Computed values

At the GFN1-xTB (tight binding) level, a sheet of B3P2N (remark: doubtful: the cell and its end members may not have kept one structure) shows a mixing enthalpy ΔH_mix with respect to BN and BP in the same 2D structure of 115.8 meV per atom.